Crystal, Symmetry, Case, Functional, Remark, Result
6R-TaSe₂, -, "substitutional Pd on the Ta site (site 2 of 2), 1 in 8", rVV10, -, "near-Fermi-level density of states (DOS, window half-width ≈ 0.4 eV) 0.394 states/eV per atom"
ZrHf₃S₇Te, P3m1, "substitutional Se on the S site (site 4 of 7), 1 in 28", HISS, -, "near-Fermi-level density of states (DOS, window half-width ≈ 0.4 eV) 0.111 states/eV per atom"
D024 TiPd3, P63/mmc, "In substituting for Pd (site 2 of 2), 1 in 36", r2SCAN+SOC, -, "near-Fermi-level density of states (DOS, window half-width ≈ 0.4 eV) 0.596 states/eV per atom"
TaMoN, P4/nmm, "As substituting for N, 12.5% As", r2SCAN+SOC, -, "near-Fermi-level density of states (DOS, window half-width ≈ 0.4 eV) 0.249 states/eV per atom"
NbZr₃Te₈, R-3m, -, rVV10, -, "near-Fermi-level density of states (DOS, window half-width ≈ 0.4 eV) 0.499 states/eV per atom"
MoW₂NbSe₈, Cm, "neutral antisite Nb on the W sublattice (site 2 of 2), 24-atom cell", r2SCAN+D3(BJ), -, "near-Fermi-level density of states (DOS, window half-width ≈ 0.4 eV) 0.419 states/eV per atom"
Rh2NiGa3, P4/mmm, "neutral Rh vacancy, 24-atom cell", WC, -, "near-Fermi-level density of states (DOS, window half-width ≈ 0.4 eV) 0.460 states/eV per atom"
W₂TaTi, P4mm, "neutral Ti vacancy defect, 32-atom cell", r2SCAN+SOC, -, "near-Fermi-level density of states (DOS, window half-width ≈ 0.4 eV) 0.977 states/eV per atom"
RhNbP, Pnma, "neutral P vacancy defect, 24-atom cell", HSEsol, -, "near-Fermi-level density of states (DOS, window half-width ≈ 0.4 eV) 0.395 states/eV per atom"
SnMn₃, P6₃/mmc, "substitutional Bi on the Sn site, 1 in 6", PBEsol, -, "near-Fermi-level density of states (DOS, window half-width ≈ 0.4 eV) 1.158 states/eV per atom; electron spin polarization in an energy window around EF 31.45 %; total spin magnetic moment of the cell 29.69 Bohr magnetons; largest local spin magnetic moment μ_spin 1.692 Bohr magnetons"
MoWNbS₆, P3m1, "substitutional As on the S site (site 1 of 6), 1 in 24", vdW-DF2, -, "near-Fermi-level density of states (DOS, window half-width ≈ 0.4 eV) 0.290 states/eV per atom"
Zn₄PdAg₃Ba₂, C222, -, r2SCAN+SOC, -, "near-Fermi-level density of states (DOS, window half-width ≈ 0.4 eV) 0.437 states/eV per atom"
SnPd₆Te₂, P-62m, -, HSE06, -, "near-Fermi-level density of states (DOS, window half-width ≈ 0.4 eV) 0.366 states/eV per atom"
RuO₂, Pa-3, -, WC, -, "near-Fermi-level density of states (DOS, window half-width ≈ 0.4 eV) 0.553 states/eV per atom"
AlInSeS, Cm, -, WC, -, "near-Fermi-level density of states (DOS, window half-width ≈ 0.4 eV) 0.091 states/eV per atom"
AlTaTi₂C₂, P-3m1, -, rev-vdW-DF2, -, "near-Fermi-level density of states (DOS, window half-width ≈ 0.4 eV) 0.346 states/eV per atom"
Nb₄Ba₃O₁₂, Im-3m, "neutral Ba vacancy defect, 38-atom cell", r2SCAN, "doubtful: the k-mesh, or the interpolation on it, may be too coarse", "near-Fermi-level density of states (DOS, window half-width ≈ 0.4 eV) 0.156 states/eV per atom"
Ti2NbAl5, I4/mmm, -, PBEsol, -, "near-Fermi-level density of states (DOS, window half-width ≈ 0.4 eV) 0.604 states/eV per atom"
In₅Te₂Se₂S, R3m, "substitutional I on the S site, 1 in 4", LDA, -, "near-Fermi-level density of states (DOS, window half-width ≈ 0.4 eV) 0.379 states/eV per atom"
La₄As₃Se, P2/c, -, SOGGA, -, "near-Fermi-level density of states (DOS, window half-width ≈ 0.4 eV) 0.286 states/eV per atom"
YScAgCu, P4mm, "neutral Ag-on-Y antisite, 32-atom cell", r2SCAN, -, "near-Fermi-level density of states (DOS, window half-width ≈ 0.4 eV) 0.701 states/eV per atom"
AuCo₂Si₄, R-3m, "substitutional As on the Si site (10-fold site), 1 in 16", MS2, -, "near-Fermi-level density of states (DOS, window half-width ≈ 0.4 eV) 0.366 states/eV per atom"
Ti₂NbHfO₈, Pmm2, "neutral O vacancy defect (site 5 of 8), 24-atom cell", r2SCAN, -, "near-Fermi-level density of states (DOS, window half-width ≈ 0.4 eV) 0.334 states/eV per atom"
GaZr₃N₂, P6₃/mmc, "substitutional Zn on the Ga site, 1 in 6", HSE06, -, "near-Fermi-level density of states (DOS, window half-width ≈ 0.4 eV) 0.387 states/eV per atom"